DFT-PBEsol predicts that the band of the antisymmetric C-H stretch of CH3 bonded to Si (2 modes per cell) at the reacting site after the step SiH3CH3(g) → SiH2CH3* + H* (at the two atoms of one dimer (bare Ge and bare Ge)) on Si(001)-2×1 with adsorbed H on all spectator sites (2.4 nm² cell) (remark: not checked against measurements; the product may have lower forms) has an infrared intensity (per cell, field normal to the surface) of 1.2 km/mol.
LAK on r2SCAN geometries predicts that an O atom (neighbours Ga at 1.82 Å (which has 4 O), Ga at 1.90 Å (3 O), In at 2.14 Å (4 O); 2.92 Å from the defect) at an O vacancy (charge +1; the missing O was bonded to 3 Ga; nearest metals Ga at 1.9 Å, Ga at 2.1 Å, Ga at 2.3 Å, Ga at 3.3 Å and In at 3.4 Å) in non-crystalline In-Ga oxide of metal composition In:Ga = 1:1 (remark: a learned potential made the glass; the structure isn't a minimum in HSE06; it may ionize in a larger cell; this form is never the stable one in HSE06) has a net s spin on the atom (in its PAW sphere) of 0.008 electrons and a net p spin on the atom (in its PAW sphere) of 0.042 electrons.
HSE06 (relaxed in HSE06) predicts that N on O's site in amorphous InGaZnO4 of low density (4.75 g/cm³) (at an O site originally bonded to Ga at 1.81 Å, In at 2.05 Å, In at 2.21 Å) (remark: a learned potential made the glass; not checked against measurements, and a related check on crystals missed; one site in one model; may include the glass's own relaxation) has a transition level below conduction band (+1/0) of 1.63 eV, a transition level below conduction band (0/-1) of 0.92 eV, a transition level above valence band (+1/-1) of 1.54 eV, a transition level above valence band (+1/0) of 1.19 eV and a transition level above valence band (0/-1) of 1.89 eV.
optB88-vdW//r2SCAN+rVV10 gives the reaction HfCpCl3 → Hf(C5H5)Cl2* + Cl* (HfCpCl3 = trichloro(cyclopentadienyl)hafnium) at a full inhibitor layer of butanethiol (bound by BuSH → C4H9S* + ½ H2; 6.1 per nm²), less one molecule per cell, on bare Cu(111) (1.48 nm² cell) (remark: not checked against measurements) a transition-state energy (relative to the separated reactants) of 2.05 eV, an activation barrier (from the adsorbed state) of 2.81 eV and a shift of the transition-state energy by the inhibitor (inhibited less uninhibited surface, each at its best site) of 2.68 eV.
HSE06-D3(BJ)//r2SCAN+rVV10 gives the etch step *NH + HBr(g) → Br (on 1 Si) + *NH-H (HBr splitting its H-Br bond; once the site has reacted with 1 HBr) on pristine β-Si3N4(10-10) (1.32 nm² cell) (remark: not checked against measurements; other bonds change too) a reaction energy (from the separated reactants to the product) of -4.18 eV.
DFT-HSE06 predicts that Si on Zr's site in a stack of orthorhombic Hf0.5Zr0.5O2 between TiN(111) electrodes with 5.6 more O per nm² (3.2 Å from the electrode's outer plane at interface 2, in the orthorhombic Hf0.5Zr0.5O2, at a site bonded to 6 O, 6.3×10¹³ per cm²) (remark: one site in one model; run without spin) has a number of Bader electrons that the electrode gains from the defect of 0.01 and a Bader charge of the Si atom of 3.29 e.
scalar-relativistic r2SCAN gives an isolated pair of neutral Fe and Cd atoms (lowest electronic state found) a highest occupied orbital energy (0.3 Å apart) of -5.88 eV, a highest occupied orbital energy (0.35 Å apart) of -6.00 eV, a highest occupied orbital energy (0.4 Å apart) of -6.01 eV, a highest occupied orbital energy (0.45 Å apart) of -5.47 eV, a highest occupied orbital energy (0.5 Å apart) of -5.84 eV and a highest occupied orbital energy (0.6 Å apart) of -4.66 eV.
ωB97M-V//ωB97X-D3(BJ) gives gaseous V(NMe2)3 (name: tris(dimethylamido)vanadium) (remark: not checked against measurements) a vertical ionization energy of 6.67 eV, an adiabatic ionization energy of 6.05 eV, an adiabatic electron affinity of 0.65 eV and an anion vertical detachment energy of 1.20 eV.
DFT-r2SCAN predicts that an interstitial N2 molecule in amorphous In-Ga-Zn oxide (In:Ga:Zn = 2:1:3) (charge 0, as an N2 molecule, with N bonded to Zn at 2.24 Å, Zn at 2.46 Å, and N bonded to no metal) (remark: a learned potential made the glass) has a N-N bond length of 1.101 Å, a highest harmonic wavenumber of the defect's atoms, with the host held of 2297 cm-1 and a mean Bader charge of that N of -0.07 e.
HSE06 on r2SCAN geometries gives a Ga atom (with a share of the trapped electrons; neighbours O at 1.88, 1.88 and 1.91 Å; nearest metal Ga at 2.53 Å; 1.62 Å from the defect) at an O vacancy (charge 0; the missing O was bonded to 1 In, 2 Ga and 1 Zn; nearest metals Ga at 1.6 Å, Ga at 1.7 Å, Zn at 1.8 Å, In at 2.8 Å and Ga at 3.2 Å) in amorphous oxide with a metal composition of In:Ga:Zn = 1:3:6 (remark: such values missed their lab check; a learned potential made the glass) a quadrupole coupling C_Q of ⁷¹Ga of -9.4 MHz and a field-gradient asymmetry η of 0.60.
DFT-r2SCAN gives the Σ21 (111) twist grain boundary in rock-salt TiN a shortest N-N distance of 2.70 Å, a shortest N-Ti distance of 1.88 Å and a shortest Ti-Ti distance of 2.73 Å.
DFT-r2SCAN predicts that an O atom (bonded to 1 Ga and 3 Zn; 3.08 Å from the defect) at an O vacancy holding two H (charge +2; as one H on metal and a hydroxyl; the missing O was bonded to 1 Ga and 2 Zn; nearest metals Ga at 1.8 Å, Zn at 1.9 Å, Zn at 2.9 Å, Ga at 3.3 Å and Zn at 3.4 Å) in amorphous oxide with a metal composition of In:Ga:Zn = 1:1:4 (remark: such values missed their lab check; a learned potential made the glass) has a quadrupole coupling C_Q of ¹⁷O of -2.92 MHz and a field-gradient asymmetry η of 0.67.